Simulation summary

According to the Boltzmann equation for a metal (r2SCAN, scaled by Ziman's formula, with PBEsol's spin-orbit correction), Ti2PbSi3 (Pmmn, #59) has an electrical resistivity due to phonon scattering at 77 K in the Ziman approximation, using r2SCAN with any correction for spin-orbit interaction of 8.93 micro-ohm cm.
At the the Boltzmann equation for a metal (r2SCAN, scaled by Ziman's formula, with PBEsol's spin-orbit correction) level, SbAs (R3m, #160) shows an electrical resistivity due to phonon scattering at 77 K in the Ziman approximation, using r2SCAN with any correction for spin-orbit interaction of 8.61 micro-ohm cm.
At the the Boltzmann equation for a metal (r2SCAN, scaled by Ziman's formula, with PBEsol's spin-orbit correction) level, Th3Pd2Al7 (R-3m, #166) shows an electrical resistivity due to phonon scattering at 77 K in the Ziman approximation, using r2SCAN with any correction for spin-orbit interaction of 11.60 micro-ohm cm.
According to the Boltzmann equation for a metal (r2SCAN, scaled by Ziman's formula, with PBEsol's spin-orbit correction), Ta5Sb4 (I4/m, #87) has an electrical resistivity due to phonon scattering at 77 K in the Ziman approximation, using r2SCAN with any correction for spin-orbit interaction of 11.49 micro-ohm cm.
According to the Boltzmann equation for a metal (r2SCAN, scaled by Ziman's formula, with PBEsol's spin-orbit correction), InSnTe2 (R-3m, #166) has an electrical resistivity due to phonon scattering at 77 K in the Ziman approximation, using r2SCAN with any correction for spin-orbit interaction of 14.20 micro-ohm cm.
At the the Boltzmann equation for a metal (r2SCAN, scaled by Ziman's formula, with PBEsol's spin-orbit correction) level, TaNi5Zn2 (I4/mmm, #139) shows an electrical resistivity due to phonon scattering at 77 K in the Ziman approximation, using r2SCAN with any correction for spin-orbit interaction of 3.03 micro-ohm cm.
According to the Boltzmann equation for a metal (r2SCAN, scaled by Ziman's formula, with PBEsol's spin-orbit correction), PtZn2Ga (P6_3/mmc, #194) has an electrical resistivity due to phonon scattering at 77 K in the Ziman approximation, using r2SCAN with any correction for spin-orbit interaction of 2.84 micro-ohm cm.
According to the Boltzmann equation for a metal (r2SCAN, scaled by Ziman's formula, with PBEsol's spin-orbit correction), ScHf2N2 (Immm, #71) has an electrical resistivity due to phonon scattering at 77 K in the Ziman approximation, using r2SCAN with any correction for spin-orbit interaction of 4.04 micro-ohm cm.